Simulation summary

Formula; Case; Method; Remark; Wall energy [mJ/m²]
180° polarization domain wall on the (010) plane of orthorhombic Hf0.500Zr0.500O2 (space group No. 29, Pca2_1); opposite tetragonal pattern on the two sides, polar layers in registry, local Pbca structure, one random alloy configuration, 168-site supercell; r2SCAN on r2SCAN+rVV10 geometries; not checked against measurements; -20
the 180° domain wall on (010) in polar orthorhombic (Pca21) ZrO2; with the tetragonal pattern reversed and the polar layers in register, which is locally Pbca, at +1% biaxial strain across the polar axis; LDA on r2SCAN+rVV10 geometries; not checked against measurements; -11.5
180° polarization domain wall on the (010) plane of orthorhombic HfO2 (space group No. 29, Pca2_1); locally Pbca domain wall (inverted tetragonal pattern, polar layers not shifted), a and b strained by 0% and +3%; HSE06 on r2SCAN+rVV10 geometries; not checked against measurements; 4.5
180° polarization domain wall on the (010) plane of orthorhombic Hf0.964Y0.018Nb0.018O2 (space group No. 29, Pca2_1); opposite tetragonal pattern on the two sides, polar layers in registry, local Pbca structure, one random alloy configuration, 168-site supercell; HSE06 on r2SCAN+rVV10 geometries; not checked against measurements; -12